{"compound": "SiI2N(C(CH3)(NCH(CH3)2))(CH(CH3)2) adsorbed on Ni/Si-terminated NiSi(010) (axes b < a < c)", "method": "rev-vdW-DF2", "remark": "some starts fell apart, so it may be short-lived", "net Bader charge of the adsorbate [e]": -1.48, "adsorption-induced work function change at a coverage of one adsorbate per 1.73 nm² [eV]": -0.66, "highest unscaled harmonic adsorbate frequency ω_max [cm⁻¹]": 3041}
{"compound": "SiH2I2 adsorbed on Si-terminated CoSi2(111) precovered with 6.3 I per nm²", "system": "cell cross-section 1.12 nm^2", "method": "rev-vdW-DF2", "remark": "the layer has a lower arrangement that the search missed", "net Bader charge of the adsorbate [e]": -0.03, "work-function difference between the surface with and without the adsorbate [eV]": 0.16, "highest unscaled harmonic adsorbate frequency ω_max [cm⁻¹]": 2176}
{"compound": "IrF6 on Si/Ir(211) at an Si precoverage of 3.7 atoms/nm²", "system": "cell cross-section 1.09 nm^2", "method": "rev-vdW-DF2", "remark": "it may split as it lands", "net Bader charge of the adsorbate [e]": -2.09, "work-function difference between the surface with and without the adsorbate [eV]": 1.47, "highest unscaled harmonic adsorbate frequency ω_max [cm⁻¹]": 629}
{"compound": "CH2OH adsorbed on Rh(111) precovered with 1.9 (MeCp) per nm²", "system": "1.57 nm² cell", "method": "rev-vdW-DF2", "net Bader charge of the adsorbate [e]": -0.16, "work-function difference between the surface with and without the adsorbate [eV]": -0.05, "highest unscaled harmonic adsorbate frequency ω_max [cm⁻¹]": 3429}
{"compound": "SiH3SiH2* on CsCl-structured RuSi(110), Ru/Si-terminated, precovered with 13.4 O nm⁻²", "system": "cell cross-section 0.97 nm^2", "method": "rev-vdW-DF2", "remark": "the surface itself rearranges; the layer rearranges into a higher form than its reference, and a lower one may exist; the layer has a lower arrangement that the search missed; may include a further rebuilding of the surface", "net Bader charge of the adsorbate [e]": 0.25, "work-function difference between the surface with and without the adsorbate [eV]": 0.08, "highest unscaled harmonic adsorbate frequency ω_max [cm⁻¹]": 2191}
{"compound": "CH2CHCHC adsorbed on Si/Ti-terminated C54-TiSi2(131) (axes a < b < c)", "method": "rev-vdW-DF2", "net Bader charge of the adsorbate [e]": -1.95, "adsorption-induced work function change at a coverage of one adsorbate per 1.11 nm² [eV]": -0.08, "highest unscaled harmonic adsorbate frequency ω_max [cm⁻¹]": 3088}
{"compound": "CH2C(CH2)N adsorbed on Al-terminated NiAl(100)", "method": "rev-vdW-DF2", "net Bader charge of the adsorbate [e]": -2.33, "adsorption-induced work function change at a coverage of one adsorbate per 1.0 nm² [eV]": -0.11, "highest unscaled harmonic adsorbate frequency ω_max [cm⁻¹]": 3049}
{"compound": "Zn(C2H5)2 adsorbed on Ru(0001) precovered with 2.5 acac per nm²", "system": "1.59 nm² cell, acac: acetylacetonate", "method": "rev-vdW-DF2", "remark": "an adsorbed state may be short-lived; only a state on top of the layer, and a chemisorbed one may have been missed", "net Bader charge of the adsorbate [e]": -0.01, "work-function difference between the surface with and without the adsorbate [eV]": 0.00, "highest unscaled harmonic adsorbate frequency ω_max [cm⁻¹]": 2986}
{"compound": "SiH4 adsorbate on Co/Si-terminated CoSi(100) with a preadsorbed Me-amd density of 3.2 nm⁻²", "system": "1.56 nm² cell, Me-amd: N,N'-dimethylacetamidinate", "method": "rev-vdW-DF2", "remark": "it may split as it lands; the layer has a lower arrangement that the search missed", "net Bader charge of the adsorbate [e]": -0.17, "work-function difference between the surface with and without the adsorbate [eV]": 0.20, "highest unscaled harmonic adsorbate frequency ω_max [cm⁻¹]": 2109}
{"compound": "SiHCl3 on the Si-terminated (112) surface of tetragonal WSi2 bearing 4.0 N(CH3)2 species per nm²", "system": "cell cross-section 1.24 nm^2", "method": "rev-vdW-DF2", "net Bader charge of the adsorbate [e]": -0.01, "work-function difference between the surface with and without the adsorbate [eV]": 0.23, "highest unscaled harmonic adsorbate frequency ω_max [cm⁻¹]": 2204}